First-principles data

When the ligand transfer F* + TiCl4 → Cl* + TiFCl3, which hands Cl to a top Li atom (originally bonded to 5 F) on (100) LiF surface (1.18 nm² surface cell) is calculated with r2SCAN+rVV10, the r(Cl–Li) for the newly formed bond, product is 2.37 Å.